Calculated properties

| Formula | System | Method | Remark | Average bond length of surface F bonded to 1 cation [Å] | Average partial charge (Bader) on surface F attached to 1 cation [e] | Average surface M–N_3c bond length [Å] | Average Bader charge of 3-fold coordinated surface N [e] | Mean bond distance from surface NH to its 3 neighbouring cations [Å] | Average Bader charge on surface NH groups coordinated to 3 metal atoms [e] |
|---|---|---|---|---|---|---|---|---|---|
| a free-standing (110) film of 10 cation layers cut from zinc blende (F-43m) AlN | indexed on a 4.4 × 4.4 × 4.4 Å cell, 2×2 cell, with 3 HF taken up on each face per 54 Å² cell | r2SCAN+rVV10 | not checked against measurements | 1.67 | -0.86 | 1.79 | -2.31 | 1.89 | -1.60 |